Calculated properties

cubic CaSiO3 perovskite; DFT-HSE06; lattice parameter along the a axis 3.567 angstrom; calculated density 4.249 g/cm³; average distance from each atom to its closest neighbor 1.931 angstrom [experiment: density 4.25 g/cm³ (perovskite)]